Computed values

formula  symmetry  case  functional  remark  surface energy [J/m²]
tetragonal BaRuGe  P4/nmm  (001) face  DFT-PBE  -  0.12
tetragonal La2AsTe  P4/mmm  (110) face  DFT-PBE  -  0.43
hexagonal W2N3  P6_3/mmc  (0001) face  DFT-r2SCAN  -  0.05
tetragonal Hf2Ir  I4/mcm  (211) face  DFT-r2SCAN  -  2.07
beta-ZrSi  Cmcm  (010) face  r2SCAN+rVV10  -  2.37
trigonal CaAu12Pb3Bi2  P3m1  (0001) face  DFT-r2SCAN  -  0.59
tetragonal BaPtGe3  I4mm  (112) face  r2SCAN+rVV10  -  0.97
LiTh2Te3  P-3m1  (0001) surface, another cut  r2SCAN+rVV10  -  0.45
SnMo6S8 Chevrel phase  -  (01-12) face  DFT-r2SCAN  -  0.49
dhcp La  P63/mmc  (10-11) surface  DFT-PBE  -  0.76
tetragonal BaPtTl  P4/nmm  (001) face  DFT-r2SCAN  -  0.50
rhombohedral Mg3Ti2O5  R-3m  (01-15) face  DFT-r2SCAN  may be polar  1.59